Calculated properties

According to PBEsol ΔSCF on r2SCAN+rVV10 geometries, a C atom (bonded to N and 3 C; C-N 1.46 Å, C-C 1.53 to 1.54 Å) of gaseous N,N'-di-tert-butylacetamidine (HtBu-amd) (isolated, in vacuum) has a C 1s XPS binding energy on the vacuum scale with single-line experimental calibration of 291.05 eV and a C 1s binding energy shift relative to C bonded to 4 H in gas-phase CH4 of 0.21 eV. At the r2SCAN ΔSCF on r2SCAN+rVV10 geometries level, a C atom (in C4H14HfN3; bonded to 3 H and N; one of 4 alike) of the adsorbed product of the step N-Hf(NMe2)3* + NH3 → N-Hf(NH2)(NMe2)2* + HNMe2 (earlier: Hf(NMe2)4 binds at N-H and loses NMe2 as HNMe2) on β-Si3N4(0001) with 6.0 NH2 and 6.0 NH per nm² (coverage 0.67 per nm²) (remark: its lab check passed, but had no case like this; the product may have lower forms) shows a C 1s binding energy (referenced to the vacuum level of the adsorbate-free surface, calibrated to one measured line) of 289.19 eV. At the PBEsol ΔSCF on r2SCAN+rVV10 geometries level, a C atom (in C9H17N2O3Zr; bonded to H, O and 2 C; one of 2 alike) of the adsorbed product of the step O-Zr(C5H5)(NMe2)2* + O3 → O-Zr(NMe2)2(C5H5O3)* (earlier: ZrCp(NMe2)3 binds at O-H and loses NMe2 as HNMe2) on hydroxylated (-111) face of monoclinic-phase ZrO2 bearing 4.5 bridging OH groups per square nanometer (coverage = 0.75/nm2) (remark: its lab check passed, but had no case like this; the product may have lower forms) shows a C 1s binding energy (referenced to the vacuum level of the adsorbate-free surface, calibrated to one measured line) of 291.08 eV. At the PBEsol ΔSCF on r2SCAN+rVV10 geometries level, a C atom (in C7H12HfNO2; bonded to 3 H and N; one of 2 alike) of the adsorbed product of the step O-Hf(C5H5)(NMe2)2* + H2O2 → O-Hf(C5H5)(NMe2)(OOH)* + HNMe2 (earlier: HfCp(NMe2)3 binds at O-H and loses NMe2 as HNMe2) on silanol-terminated SiO2 (α-cristobalite, (101) face) with 4.9 single ≡Si–OH sites per nm² (coverage = 0.61/nm2) (remark: its lab check passed, but had no case like this; the product may have lower forms) shows a C 1s binding energy (referenced to the vacuum level of the adsorbate-free surface, calibrated to one measured line) of 290.73 eV. According to HSE06 ΔSCF on r2SCAN+rVV10 geometries, a C atom (bonded to 3 H and C; one of 2 alike) of intact adsorbed iPrOH on amorphous Al2O3 with 7.2 OH per nm² (coverage 0.90 per nm²) (remark: one small patch, and a learned potential made the glass; the surface is metastable, as it has a lower form) has a C 1s binding energy (referenced to the vacuum level of the adsorbate-free surface, calibrated to one measured line) of 290.74 eV. At the HSE06 ΔSCF on r2SCAN+rVV10 geometries level, a C atom (bonded to 3 H and Ga; one of 3 alike) of intact adsorbed GaMe3 on amorphous HfO2 with 6.7 OH per nm² (coverage 0.84 per nm²) (remark: its lab check passed, but had no case like this; one small patch, and a learned potential made the glass) shows a C 1s binding energy (referenced to the vacuum level of the adsorbate-free surface, calibrated to one measured line) of 287.50 eV. At the RPBE ΔSCF on r2SCAN+rVV10 geometries level, a C atom (bonded to 3 H and Si; one of 3 alike) of gaseous aminotrimethylsilane (SiMe3(NH2)) (isolated, in vacuum) shows a C 1s XPS binding energy on the vacuum scale with single-line experimental calibration of 289.73 eV and a C 1s binding energy shift relative to C bonded to 4 H in gas-phase CH4 of -1.11 eV. According to RPBE ΔSCF on r2SCAN+rVV10 geometries, a C atom (bonded to H and 2 C; one of 3 alike) of intact adsorbed pyridine on Mo(110) surface with a 1/2 ML (2×1) oxygen overlayer in threefold sites (coverage = 0.89/nm2) (remark: its lab check passed, but had no case like this) has an EB(C 1s) (EF = 0, calibrated to one experimental line) of 284.59 eV.